First-principles data

rhombohedral InCu3O2 [#166]; SevenNet-l3i5 (machine-learned potential); second-order elastic constant C44 10.07 GPa; Poisson's ratio (Voigt–Reuss–Hill average) 0.404; polycrystalline longitudinal sound velocity 3.352 km/s; v_t (polycrystal) 1.347 km/s; Debye temperature Θ_D from the average sound velocity 182.3 K
rhombohedral Y2CO [#166], substitutional chlorine on the oxygen site (Cl_O), substitution level 1/7; r2SCAN (remark: doubtful: the average over energy may be far from the value at the Fermi level itself, and can even change the other way); DOS within ~0.4 eV of E_F 0.097 states/eV per atom